Q: What does PBEsol on r2SCAN geometries give for Sb substituting for Ti in amorphous TiB₂ (mean over sites) (remark: not checked against measurements; a learned potential made the glass; some hops differ from the host atom's; only 2 sites gave a value; sites were chosen for an easy hop of the host's atom)?
A: The attractive interaction energy with a neighbouring Ti vacancy (negative if repulsive) is 0.69 eV and the ΔE_a vs Ti self-diffusion, vacancy hop (barrier difference − binding) is -1.00 eV.